Formula & Space group & System & Functional & Remark & Result \\
\hline
Ge₂PN₃ & #4 & - & hybrid DFT (HSE06) & - & E_onset (α = 10 μm⁻¹) 2.786 eV; 589 nm reflectivity 27.19 %; 589 nm refractive index 3.179; extinction coefficient at 589 nm 0.000; 193 nm refractive index 2.468; extinction coefficient at 193 nm 1.728 \\
DyLi2Pb & Fm-3m & on the lattice of DyPd2Pb & DFT (PBEsol) & doubtful & near-Fermi-level density of states (DOS, window half-width ≈ 0.2 eV) 1.898 states/eV per atom \\
HfTi2O6 & C2/m & - & MS2 & doubtful: it includes the strain energy of another functional's geometry & formation enthalpy -3.3 eV/atom \\
RbAmO2F2 & R-3m & +2.25% biaxial strain in the (11-20) plane & DFT (PBEsol) & - & lattice parameter c 20.23 Å; density 6.305 g cm⁻³; mean distance to the closest neighbouring atom 2.208 Å; d_min(Rb–first shell) 2.885 Å; (112̄0) out-of-plane strain -1.789 % \\
PdTaTe₄ & #8 & biaxially strained by +1% in the (100) plane & r²SCAN+rVV10 & - & atomic volume 27 A^3/atom \\
In₄HgPd & #227 & - & DFT (r2SCAN) & - & formation enthalpy -0.2 eV/atom \\
MgGeS₃ & #62 & - & LAK & doubtful: it includes the strain energy of another functional's geometry & formation enthalpy -0.6 eV/atom \\
cubic perovskite CdTiO3 & Pm-3m & - & MACE-MPA-0 (machine-learned potential) & - & energy relative to the Pna21 phase 149.0 meV/atom \\